Sc2Pd2Al in Immm
functional: r2SCAN
formation energy: -0.85 eV/atom